Calculated properties

compound & method & remark & log10 of the forward rate constant in s⁻¹ (200 °C) & log10 of the forward rate constant in s⁻¹ (300 °C) & log10 of the forward rate constant in s⁻¹ (400 °C) & log10 of the backward rate constant in s⁻¹ (300 °C, per site at unit coverages) \\
\hline
CH₂CHO(ads) → CH₂CO(ads) + H(ads) on the Ru(0001) surface & harmonic transition-state theory on rev-vdW-DF2 & this method missed its lab check on barriers & 12.1 & 12.3 & 12.5 & 8.6 \\